Computed values

silver cadmium antimonide AgCdSb (#216) by r2SCAN+rVV10 → electronic density of states N(EF) with SO coupling 0.29 per eV per atom
Ca2FeSn2 intermetallic (#12) by r2SCAN meta-GGA → electronic density of states N(EF) with SO coupling 0.23 per eV per atom
Y2SbTe (#160) by r2SCAN+rVV10 → electronic density of states N(EF) with SO coupling 0.66 per eV per atom
rubidium cerium protactinium telluride Rb2CePa2Te6 (#12) by r2SCAN+rVV10 → electronic density of states N(EF) with SO coupling 0.60 per eV per atom
Hf4Ni3Rh intermetallic (#25) by r2SCAN meta-GGA → electronic density of states N(EF) with SO coupling 0.65 per eV per atom, binding energy per atom relative to free atoms (SOC included) 5.98 eV per atom
Pd8GaTe2 (Immm) by r2SCAN meta-GGA → electronic density of states N(EF) with SO coupling 0.52 per eV per atom
La3Au2 intermetallic (#12) by r2SCAN meta-GGA → electronic density of states N(EF) with SO coupling 0.94 per eV per atom
Cu3Au4In intermetallic (#139) by r2SCAN meta-GGA → electronic density of states N(EF) with SO coupling 0.30 per eV per atom
Er5Bi3 intermetallic (#62) by r2SCAN+rVV10 → electronic density of states N(EF) with SO coupling 0.67 per eV per atom
Ba4ZnSn intermetallic (#15) by r2SCAN meta-GGA → electronic density of states N(EF) with SO coupling 0.45 per eV per atom
TaV5W6 (Immm) by r2SCAN meta-GGA → electronic density of states N(EF) with SO coupling 0.83 per eV per atom, binding energy per atom relative to free atoms (SOC included) 6.40 eV per atom
titanium platinum carbide Ti2PtC (#166) by r2SCAN meta-GGA → electronic density of states N(EF) with SO coupling 0.57 per eV per atom, binding energy per atom relative to free atoms (SOC included) 6.42 eV per atom
La2CuAu3 intermetallic (#25) by r2SCAN meta-GGA → electronic density of states N(EF) with SO coupling 0.65 per eV per atom
RuIrPd2 intermetallic (#160) by r2SCAN meta-GGA → electronic density of states N(EF) with SO coupling 1.17 per eV per atom
Ba2CuAu3Bi4 intermetallic (#115) by r2SCAN+rVV10 → electronic density of states N(EF) with SO coupling 0.29 per eV per atom
Mg2In2Bi3 intermetallic (#2) by r2SCAN+rVV10 → electronic density of states N(EF) with SO coupling 0.30 per eV per atom
rubidium platinum phosphide RbPtP (#187) by r2SCAN+rVV10 → electronic density of states N(EF) with SO coupling 0.53 per eV per atom, binding energy per atom relative to free atoms (SOC included) 3.87 eV per atom
La5Pt2Al3 (Cmcm) by r2SCAN meta-GGA → electronic density of states N(EF) with SO coupling 0.80 per eV per atom, binding energy per atom relative to free atoms (SOC included) 4.78 eV per atom
PaLiAsO (#129) by r2SCAN meta-GGA → electronic density of states N(EF) with SO coupling 0.39 per eV per atom
PdAu2Bi4 intermetallic (#166) by r2SCAN+rVV10 → electronic density of states N(EF) with SO coupling 0.48 per eV per atom
La6PtAu5 intermetallic (#71) by r2SCAN meta-GGA → electronic density of states N(EF) with SO coupling 0.72 per eV per atom
hafnium nickel antimonide Hf3NiSb7 (#62) by r2SCAN meta-GGA → electronic density of states N(EF) with SO coupling 0.26 per eV per atom
ordered Ni3Sn0.25Ge0.75 (#123) by r2SCAN meta-GGA → electronic density of states N(EF) with SO coupling 0.46 per eV per atom
AgSb2TeSe3 (#166) by r2SCAN+rVV10 → electronic density of states N(EF) with SO coupling 0.40 per eV per atom